Simulation summary

1. YScO3 in P21/m, (010) surface, 3.7 Å film: WC ionization energy 5.0 eV
2. Tl6SeI5 in Cm, two dopants in close proximity: r2SCAN+rVV10 shortest Se–Se distance 2.421 angstrom
3. Au in Im-3m, (111)-oriented surface, 8.6-Å-thick slab: PBE surface energy γ 0.9 J/m^2 [experiment: Au (Fm-3m): mean surface energy 1.39 J/m² (at melting point)]
4. NiCuAl2 in P4/mmm, (110)-oriented surface, 4.1-Å-thick slab: PBEsol work function 4.8 eV
5. ε-Au3In, (100)-oriented surface, 9.4-Å-thick slab: revPBE (remark: doubtful: it includes the strain energy of another functional's geometry) surface energy γ 0.3 J/m^2
6. η-AuSn4 in Ccce, (110)-oriented surface, 11.5-Å-thick slab: PBEsol surface energy γ 0.6 J/m^2
7. YRu3AlSi in P-6m2, neutral aluminum-on-yttrium antisite defect (Al_Y), 36 atoms per supercell: PBE electronic DOS in a window of about ±0.4 eV centered on the Fermi energy 0.882 states/eV per atom
8. Ba2NbRuO6 in Fm-3m, lanthanum dopant on a barium site (La_Ba), site fraction 1/8: PBE (remark: doubtful) electronic DOS in a window of about ±0.4 eV centered on the Fermi energy 0.276 states/eV per atom, spin polarisation near the Fermi level -55.98 %
9. ordered Ga0.25Sc0.5Al0.25N in Pm: PET-OMat-S (machine-learned potential) incompressibility 149 GPa
10. PVO4 in I-4, (100)-oriented surface, 5.2-Å-thick slab: WC (remark: doubtful: it includes the strain energy of another functional's geometry) surface energy γ 0.3 J/m^2
11. wurtzite HgS in P63mc, (10-10) surface, 14.7 Å film: PBE electron affinity 5.3 eV
12. ordered Sn0.5Si0.5HfO4 in Imm2: PBEsol a-axis length 6.542 angstrom, cell parameter along the b axis 6.641 angstrom, cell parameter along the c axis 6.170 angstrom
13. ordered In0.25Ga0.75Se0.75S0.25 in P3m1, neutral sulfur vacancy defect (v_S), biaxially strained by +2% in the (0001) plane (ordered-cell indices), supercell of 32 atoms, chemical potentials of the pure elements: PBE+D3(BJ) E_form 3.4 eV
14. InCu2Sb in P-6m2: PET-OMat-S (machine-learned potential) heat of formation 0.0 eV per atom
15. ordered In0.5Ga0.5P0.5As0.5 in R3m, (11-20)-oriented surface, 8.3-Å-thick slab: revPBE+D3(BJ) electron affinity 3.8 eV
16. SnSi3 in C2/m, (110) surface, 11.6 Å film, hydrogen-capped: PBE0@PBE calculated E_gap 2.3 eV
17. fluorite-type NiSi2, (111)-oriented surface, 15.7-Å-thick slab: LDA (remark: doubtful: it includes the strain energy of another functional's geometry) surface energy γ 1.3 J/m^2
18. ordered Ge0.25Si0.75O2 in C2/m, fluorine dopant on an oxygen site (F_O) (site 1 of 3), site fraction 1/24: PBEsol a-axis length 8.544 angstrom, cell parameter along the b axis 5.519 angstrom, cell parameter along the c axis 4.292 angstrom, avg. dopant–NN distance (3 neighbors) 1.958 angstrom, ΔV_atom/V_atom 2.402 %
19. alpha-quartz GeO2 in P3_221, (0001)-oriented surface, 7.6-Å-thick slab: HSE06@PBE calculated E_gap 4.6 eV [experiment: bulk GeO2 (hexagonal, quartz type, P3121): band gap 6.6 eV]
20. Mg2CaCl6, freestanding sheet: PBE electron affinity 2.8 eV
21. Cs2PdC2 in P-3m1: HSE06@PBE calculated widest gap in the density of states around EF 2.796 eV, calculated HOMO-LUMO gap 2.796 eV
22. TiWSi4 in F222: MACE-MPA-0 (machine-learned potential) incompressibility 215 GPa
23. A15 Ti3Au: r²SCAN a-axis length 5.087 angstrom [experiment: a = 5.094 Å (A15)]
24. Ag4SeTe in Pc, (010) surface, 8.7 Å film: r²SCAN ionization energy 5.0 eV
25. HfTaAlC in P-3m1: PBE a-axis length 3.186 angstrom, cell parameter along the c axis 14.15 angstrom
26. W in Im-3m, Fe substituting for W, 1 in 32: r2SCAN+rVV10 (remark: doubtful: it includes the strain energy of another functional's geometry) substitution energy E_sub 0.8 eV
27. SrPb in Cmcm, (010)-oriented surface, 12.2-Å-thick slab: PBEsol surface energy γ 0.4 J/m^2
28. ordered Sn0.5Si0.5O2 in Cmmm: PBE a-axis length 6.328 angstrom, cell parameter along the b axis 6.506 angstrom, cell parameter along the c axis 2.979 angstrom, mass per unit volume 5.708 g cm⁻³, mean nearest-neighbor separation 1.854 angstrom, Si–neighbour distance averaged over the 6 closest atoms 1.846 angstrom
29. ordered ZnS0.5Se0.5 in P3m1, (11-20)-oriented surface, 3.9-Å-thick slab: RPBE ionization energy 6.1 eV
30. body-centered cubic Nb, (110)-oriented surface, 9.3-Å-thick slab: PBEsol mean nearest-neighbor separation 2.744 angstrom, distance between the top and bottom atomic planes of the slab 6.740 angstrom, smallest interatomic separation 2.744 angstrom
31. Ti2CN in I4_1/amd, phosphorus dopant on a nitrogen site (P_N), site fraction 1/8: PBEsol (remark: doubtful: it includes the strain energy of another functional's geometry) substitution energy E_sub 4.2 eV
32. TaVN2 in P-6m2, (11-20) surface, 8.6 Å film: PBE mean nearest-neighbor separation 2.050 angstrom, distance between the top and bottom atomic planes of the slab 7.161 angstrom, smallest interatomic separation 1.924 angstrom